SOGGA11 run on SrCaRuGa in Pm, no. 6 (remark: doubtful: it includes the strain energy of another functional's geometry) finished: ΔE_mix vs. R3m Sr₂RuGa and R3m Ca₂RuGa = -0.746 meV atom⁻¹
SOGGA11 run on Sr₇CaRu₄Ga₄ in R3m, no. 160 (remark: doubtful: it includes the strain energy of another functional's geometry) finished: ΔE_mix vs. R3m Sr₂RuGa and R3m Ca₂RuGa = -0.375 meV atom⁻¹